Calculated properties

NaMn2Ge2 (I4/mmm, no. 139) | DFT (r2SCAN) | energy gain of noncollinear order over the lowest collinear state 0.0 meV per magnetic atom | frozen-geometry noncollinear (NCL) energy gain 0.0 meV per magnetic atom | stabilisation energy of non-coplanar magnetic order with respect to the lowest-energy planar or collinear order 0.0 meV per magnetic atom | stabilization energy of the most stable spin configuration found, collinear or not, relative to the trial's own configuration 0.0 meV per magnetic atom | net magnetisation per magnetic atom with non-collinear spins allowed 0.00 Bohr magnetons | magnetization allowing for noncollinear spins 0.00 T
CdMnFe4O8 (F-43m, no. 216) | r2SCAN+U | energy gain of noncollinear order over the lowest collinear state 0.0 meV per magnetic atom | frozen-geometry noncollinear (NCL) energy gain 0.0 meV per magnetic atom | stabilisation energy of non-coplanar magnetic order with respect to the lowest-energy planar or collinear order 0.0 meV per magnetic atom | stabilization energy of the most stable spin configuration found, collinear or not, relative to the trial's own configuration 0.0 meV per magnetic atom | net magnetisation per magnetic atom with non-collinear spins allowed 3.00 Bohr magnetons | magnetization allowing for noncollinear spins 1.08 T
Ni2MnO4 (Cmmm, no. 65) | r2SCAN+U | energy gain of noncollinear order over the lowest collinear state 0.0 meV per magnetic atom | frozen-geometry noncollinear (NCL) energy gain 0.0 meV per magnetic atom | stabilisation energy of non-coplanar magnetic order with respect to the lowest-energy planar or collinear order 0.0 meV per magnetic atom | stabilization energy of the most stable spin configuration found, collinear or not, relative to the trial's own configuration 1.7 meV per magnetic atom | net magnetisation per magnetic atom with non-collinear spins allowed 0.00 Bohr magnetons | magnetization allowing for noncollinear spins 0.00 T